At the MS2 level, the cadmium zinc telluride Cd₂ZnTe₃ (I4̄m2, No. 119) shows a calculated direct band gap of 1.112 eV.

At the DFT-PBE level, orthorhombic nickel germanide (Pnma, No. 62) (under uniaxial strain of -1.5% in the [100] direction) shows a calculated energy gap of 0.00 eV.

At the DFT-PBEsol level, Sn2C3Si3 (Cm) shows a calculated energy gap of 0.00 eV.

At the EAM (force field) level, γ-TiAl (P4/mmm) (-2% uniaxial strain along [100]) shows a lowest ω_opt(Γ) (< 0 if imaginary) of 271.4 cm^-1.

At the HSE06@PBE level, an ultrathin sheet of Mo₃S₄Se₂ (remark: doubtful) shows a conduction band minimum below the vacuum level of 3.76 eV.

According to rVV10, MoAsF (R3m) (remark: doubtful) has a directionally averaged hole effective mass (harmonic mean) of 1.994 m0.

At the PET-OMat-S (machine-learned potential) level, MgY₄ScIr₂ intermetallic (R3̄m, No. 166) (remark: without LO-TO splitting) shows a highest phonon wavenumber at q = 0 (without LO–TO splitting) of 257 cm^-1.

According to DFT (LDA), CsPbBrCl2 (P4/mmm) has a CBM effective mass of 0.17 m0.